First-principles data

With ωB97X-D3(BJ), we obtain for the transition state of the gas-phase ligand exchange Ir(CH2CHCHCH2)Cp + Al(CH3)3 → Ir(CH2CHCHCH2)(CH3) + Al(CH3)2Cp (singlet path, step 1 of 2) an aluminum–carbon distance for the bond that the reaction forms of 2.45 angstrom and an Al-C MBO (bond formed on reaction) of 0.30.